Calculated properties

* m-hafnium dioxide, N$_{i}$–H$_{i}$, charge +1, spin 1/2, about C1 symmetry, nucleus: O with 1 N at 1.35 Å and 3 Hf at 2.17 to 2.33 Å, 1.35 Å from the atom with the most spin: PBEsol on HSE06 geometries (remark: this charge is never the stable one) Fermi contact hyperfine coupling a$_{iso}$ of ¹⁷O -10.1 MHz, anisotropic ¹⁷O hyperfine coupling constant b (A∥ = a + 2b) -31.4 MHz, ¹⁷O C$_{Q}$ -10.2 MHz, spin-up minus spin-down electron count in the atom's Voronoi cell 0.175 electrons